Compound  Space group  Method  Magnetization M [μB per atom]
Ra2LaRuO6  Fm-3m, cubic  DFT (r2SCAN)  0.00
Mn2Ni3Al  P-3m1, trigonal  DFT (r2SCAN)  1.60
Fe2CuAl2  R-3m  DFT (r2SCAN)  0.00
FeVO4  Pnc2, orthorhombic  r2SCAN+U  0.00
RbKTcBr6  P-31c  r2SCAN+rVV10  0.00
CsRbUCl6  P-31c, trigonal  r2SCAN+U  0.22
Cs4KPu3Cl12  Im-3m  r2SCAN+U  0.85
Y6AgAl2  Immm  DFT (r2SCAN)  0.09
Cs2K4Cu2O5  C2, monoclinic  r2SCAN+U  0.00
Ca8ZnIn2  C2/m, monoclinic  DFT (r2SCAN)  0.00
CoP2O6  C2/c  r2SCAN+U  0.17
Mn3Sn2Ge  P6/mmm, hexagonal  DFT (r2SCAN)  1.25
Li3CeBi2S6  C2/m, monoclinic  DFT (r2SCAN)  0.08
HfZr14Ti  Amm2, orthorhombic  DFT (r2SCAN)  0.06
Ti8TaNb2  C2/m, monoclinic  DFT (r2SCAN)  0.22
Li2Fe3(P2O7)2  P2_1/c, monoclinic  r2SCAN+U  0.00